Interstitial Si in α-quartz silicon dioxide (charge +1, spin 1/2, about C1 symmetry, nucleus: O with 2 Si at 1.61 to 1.63 Å, part of the defect, 5.36 Å from the atom with the most spin) was studied in PBEsol on HSE06 geometries (remark: the state is in doubt), where its isotropic part of the ¹⁷O hyperfine tensor equals -0.16 MHz, its ¹⁷O dipolar hyperfine coupling T (A∥ = a_iso + 2T) equals -0.14 MHz, its ¹⁷O NQCC equals -4.51 MHz and its Voronoi spin population of the atom equals 0.001 electrons.
Within r2SCAN on HSE06 geometries, Cr on Hf's site in monoclinic HfO2 (space group P21/c) (charge -2, spin 2, about C1 symmetry, nucleus: O with 2 Hf at 1.99 to 2.07 Å and 1 Cr at 2.00 Å, 2.0 Å from the atom with the most spin) (remark: in a test radical the isotropic part was over 25% off the all-electron value) is found to have an isotropic part of the ¹⁷O hyperfine tensor of 1.84 MHz and a ¹⁷O dipolar hyperfine coupling T (A∥ = a_iso + 2T) of 0.41 MHz.